{"compound": "Si(100) 2×1 with both atoms of every dimer bearing one Cl", "system": "etch step (*Si)2(*SiCl)Si• + HBr(g) → (*Si)2(*SiCl)SiBr + H(g) (the dangling bond taking Br from HBr), periodic surface cell, 1.18 nm² in area", "method": "HSE06-D3(BJ)//r²SCAN+rVV10", "remark": "not checked against measurements", "initial-state adsorption energy E_ads (negative values indicate binding) [eV]": -0.32, "reaction energy from the separated reactants to the separated products [eV]": 0.21, "E(adsorbed products) − E(separated reactants) [eV]": 0.19, "energy to desorb the gaseous product [eV]": 0.03}
{"compound": "α-cristobalite SiO2(101) with 4.9 single silanols per nm²", "system": "reaction O-SiH2I* + H → O-SiH2* + HI (ligand's removal by a hydrogen atom; following O-H* + SiH2I2 → O-SiH2I* + HI; the grafted Si is bonded to one O of the surface), 1.63 nm² cell", "method": "rev-vdW-DF2//r²SCAN+rVV10", "remark": "not checked against measurements; no other adsorption site was searched", "initial-state adsorption energy ΔE_ads (negative if energetically favourable) [eV]": -0.06}
{"compound": "hydrogen-covered Si(001)-(2×1) surface, apart from the reaction site, with one carbon atom directly underneath that site", "system": "reaction Si2H6(g) → SiH3* + SiH3* (dissociative adsorption) at the two atoms of one dimer (bare Si and bare Si), slab model with a 2.36 nm² lateral cell", "method": "HSE06-D3(BJ)//r²SCAN+rVV10 with a ωB97M-V cluster correction", "remark": "not checked against measurements", "binding energy before reaction (negative if bound) [eV]": -0.61, "E(product) − E(separated reactants) [eV]": -2.80}
{"compound": "otherwise H-passivated Ge(001)-2×1 surface", "system": "reaction SiHCl3(g) → SiHCl2* + Cl* (dissociative adsorption; SiHCl2 goes to the Ge atom and Cl to the Si atom) at the two atoms of one dimer (bare Ge and bare Si), slab model with a 2.56 nm² lateral cell", "method": "HSE06-D3(BJ)//r²SCAN+rVV10 with a ωB97M-V cluster correction", "remark": "not checked against measurements", "binding energy before reaction (negative if bound) [eV]": -0.60, "E(product) − E(separated reactants) [eV]": -2.27}
{"compound": "bare anatase TiO₂(101) surface", "system": "etch step CF4(g) → CF3 (on 1 O) + F (on 1 Ti) (CF4 breaking its C-F bond), periodic surface cell, 1.16 nm² in area", "method": "r²SCAN+rVV10", "remark": "not checked against measurements", "initial-state adsorption energy E_ads (negative values indicate binding) [eV]": -0.32, "energy of the product relative to the separated reactants [eV]": -1.37}
{"compound": "fluorinated m-HfO₂(1̄11), F areal density 18.3 × 10¹⁴ cm⁻²", "system": "ligand transfer F* + SiCl2(CH3)2 → Cl* + SiFCl(CH3)2, which hands Cl to a top Hf atom (originally bonded to 5 F and 3 O), periodic surface cell, 1.31 nm² in area", "method": "rev-vdW-DF2//r²SCAN+rVV10", "remark": "not checked against measurements; the starting site has a lower form; the surface is metastable, as it has a lower form", "initial-state adsorption energy E_ads (negative values indicate binding) [eV]": -0.44, "E(adsorbed products) − E(separated reactants) [eV]": 0.84}
{"compound": "AlN(101̄0) surface terminated by one NH₂ per top-layer Al and one H per top-layer N", "system": "reaction N-H* + TiCl4 → N-TiCl3* + HCl (first ligand exchange), slab model with a 0.93 nm² lateral cell", "method": "RPBE//r²SCAN+rVV10", "remark": "not checked against measurements", "binding energy before reaction (negative if bound) [eV]": 0.03}
{"compound": "otherwise H-covered Si(001)-2×1, with one P atom in the nearest like top site that isn't bonded to the site", "system": "reaction Ge2H6(g) → GeH3* + GeH3* (dissociative adsorption) at the two atoms of one dimer (bare Si and bare Si), no H on P, 2.36 nm² cell", "method": "r²SCAN+rVV10", "remark": "not checked against measurements", "binding energy before reaction (negative if bound) [eV]": -0.55, "E(product) − E(separated reactants) [eV]": -2.70}